Calculated properties

[optB88-vdW] PH₃ adsorbed on the clean C54 TiSi₂(001) surface, molecular adsorption, coverage 0.64 nm⁻² (remark: the thin slab distorts; the surface is metastable, as it has a lower form; at best metastable, as a reacted form is lower in r2SCAN+rVV10): shortest P-Ti bond length between adsorbate and surface = 2.58 Å